Simulation summary

formula	symmetry	case	method	remark	result
Li2HgSiS2Se2	C2	-	SCAN	doubtful: it includes the strain energy of another functional's geometry	formation energy per atom -0.90 eV atom⁻¹
Zr2CuAs4	P-4m2	-1.5% biaxial strain in the (001) plane	r2SCAN	-	lowest ω_opt(Γ) (< 0 if imaginary) 78.52 cm^-1
Mg2LaAg	F-43m	-	PBEsol	-	formation energy per atom -0.19 eV atom⁻¹
Co2FeAl	Fm-3m	-1.5% uniaxial strain along [111]	EAM (force field)	-	lowest ω_opt(Γ) (< 0 if imaginary) 193.3 cm^-1